First-principles data

According to GGA-PBE, PdAuSn8 [C222] has a Pd–neighbour distance averaged over the 8 closest atoms of 2.834 Å.
At the GGA-PBEsol level, the (100) surface of Mg2SnSiN4 [I-4] (7.1 Å film) (remark: doubtful: it includes the strain energy of another functional's geometry) shows a surface formation energy of 2.94 J/m².